pristine Cu(111), ordered monolayer of the amine C4H11N (R-NH2 → RNH2*, R = butyl) by BEEF-vdW on rev-vdW-DF2 geometries (remark: this kind of calculation missed its lab check; at one density or more, not every molecule is bonded to the surface) => packing density with the lowest energy per molecule (out of 3.64, 4.55 and 5.21) 5.21 molecules/nm²
clean alpha-Al2O3 (0001), ordered monolayer of the alcohol C12H26O (R-OH → RO* + H*, R = dodecyl, H* on a surface anion) by BEEF-vdW on rev-vdW-DF2 geometries (remark: this kind of calculation missed its lab check) => packing density with the lowest energy per molecule (out of 2.56, 3.41 and 5.11) 2.56 molecules/nm²
clean monoclinic HfO2(-111), ordered monolayer of the thiol C2H6S (R-SH → RS* + H*, R = ethyl, H* on a surface anion) by r²SCAN+rVV10 on rev-vdW-DF2 geometries (remark: this kind of calculation missed its lab check; at one density or more, protons moved, so the layer isn't quite the equation's product) => packing density with the lowest energy per molecule (out of 2.29 and 4.58) 2.29 molecules/nm²
pristine Mo(110), ordered monolayer of the amine C10H6F17N (R-NH2 → RNH2*, R = 1H,1H,2H,2H-perfluorodecyl) by rev-vdW-DF2 (remark: this kind of calculation missed its lab check) => packing density with the lowest energy per molecule (out of 2.38, 2.86 and 3.58) 2.38 molecules/nm²
clean monoclinic WO3(001), ordered monolayer of the carboxylic acid C12H24O3 (R-COOH → RCOO* + H*, R = 11-hydroxyundecyl, H* on a surface anion) by rev-vdW-DF2 (remark: this kind of calculation missed its lab check; at one density or more, protons moved, so the layer isn't quite the equation's product) => packing density with the lowest energy per molecule (out of 1.84 and 3.69) 3.69 molecules/nm²
clean TiN(100) surface, ordered monolayer of the phosphonic acid C8H19O3P (R-PO(OH)2 → RPO3* + H2, R = octyl) by optB88-vdW on rev-vdW-DF2 geometries (remark: this kind of calculation missed its lab check) => packing density with the lowest energy per molecule (out of 3.2, 3.74 and 4.48) 3.20 molecules/nm²